First-principles data

When a surface Mo atom (bonded to 10 Mo, and to Cl of the adsorbate; level with the adsorbate-free surface's top heavy atom; one of 4 alike) beside reacted TiCl4 (split into Cl2Ti (on Mo) and 2 × Cl (on Mo)) on bare Mo(110) (coverage 0.89 per nm²) is calculated with PBEsol ΔSCF on r2SCAN+rVV10 geometries (remark: its lab check passed, but had no case like this; other products may be lower), the Mo 3d5/2 BE (vs. EF, one-point calibration to experiment) is 227.73 eV and the Mo 3d5/2 binding energy shift relative to the substrate peak is -0.17 eV.